Cs2PtF6 (space group P-3m1) by DFT-r2SCAN => electron effective mass 6.80 electron masses
rhombohedral Ba₃MgPtO₆ (space group R3̄c, #167) by DFT-r2SCAN => electron effective mass 7.10 electron masses
monoclinic Na₂SiS₃ (space group P2₁/c, #14) by DFT-r2SCAN => electron effective mass 1.30 electron masses
monoclinic RuOF₂ (space group P2₁/c, #14) by DFT-r2SCAN => electron effective mass 4.80 electron masses
triclinic C₁₂H₃₂S₂Si₄ (space group P1̄, #2) by r²SCAN+rVV10 => electron effective mass 1.50 electron masses
WS2 (space group P-6m2) by r²SCAN+rVV10 => electron effective mass 0.65 electron masses
GdTbAg2Te4 (space group Cmm2) by r²SCAN+rVV10 => electron effective mass 0.58 electron masses
triclinic C₂₂H₂₄Eu₂O₁₆ (space group P1̄, #2) by r²SCAN+rVV10 => electron effective mass 39.00 electron masses
rhombohedral MgAl₁₀O₁₆ (space group R3m, #160) by DFT-r2SCAN => electron effective mass 0.41 electron masses
MnTi2S6 (space group P-3m1) by r²SCAN+rVV10 => electron effective mass 0.76 electron masses
orthorhombic Ba₄RuIr₂O₁₀ (space group Cmc2₁, #36) by DFT-r2SCAN => electron effective mass 7.00 electron masses
monoclinic Tl₂NpI₄Br₂ (space group C2/m, #12) by r²SCAN+rVV10 => electron effective mass 16.00 electron masses
Ba2CdWO6 (space group C2/m) by DFT-r2SCAN => electron effective mass 2.00 electron masses
monoclinic Ca₂InMoO₆ (space group C2/m, #12) by r²SCAN+U => electron effective mass 1.10 electron masses
monoclinic Ca₅SnTe₆ (space group C2/m, #12) by r²SCAN+rVV10 => electron effective mass 0.39 electron masses
orthorhombic CuInZrS₃ (space group Cmcm, #63) by DFT-r2SCAN => electron effective mass 0.78 electron masses